formula; symmetry; theory; G-modulus [GPa]; modulus of elasticity [GPa]
ScCo4B4; P2/c, #13; DFT (r2SCAN); 115; 296